First-principles data

formula	symmetry	functional	result	lab value
rhombohedral KO3I	R3m	HSE06@PBE	calculated band gap 3.5 eV	KO3I (P1): optical gap 4.02 eV (single crystal, 298 K, optical absorption edge)
double perovskite CaBa2TeO6	-	r²SCAN+SOC	atomic volume 15 Å³/atom	-